Simulation summary

Ir5In3 (Cmmm)
functional: r2SCAN meta-GGA
hyperbolic spectral bandwidth Δ(ħω): 0.00 eV
average interband ε₂ between 800 and 2500 nm: 54